1. Sc2Cu2Sn (space group P4/mbm, No. 127): r2SCAN unscreened plasma energy of free electrons 3.98 eV, least unscreened plasma energy over polarisations 2.41 eV, lowest plasmon 14.04 eV, sunlight absorbed by an opaque piece 41 %, daylight through a 10 nm film 22 %, width of hyperbolic range 0.00 eV
2. Cu2NiO3 (space group Pmmn, No. 59): HSE06 sizes of the largest moments within atomic spheres (Ni) 1.68 μB, sizes of the largest moments within atomic spheres (Cu) 0.70 μB, sizes of the largest moments within atomic spheres (O) 0.12 μB